- N at the Σ13 (510)[001] STGB in bcc Mo, 1 solute atom per 0.76 nm²: RPBE (remark: the same calculation in r2SCAN missed its lab check) segregation energy at the most stable site, relative to an interstitial site in bulk Mo (negative = favorable segregation) -1.79 eV